Calculated properties

When substitutional C on an O site with added H near the amorphous SiO2/amorphous InGaZnO4 interface (2.2 Å into the amorphous InGaZnO4 from interface 2) is calculated with r2SCAN meta-GGA (remark: one site in one model; includes a wider rearrangement of the stack; an unsure charge correction; not checked against measurements), the detachment energy of hydrogen as a free atom, with the charge state staying at +3 is 4.23 eV and the detachment energy of hydrogen as a free atom, with the charge state staying at +2 is 2.16 eV.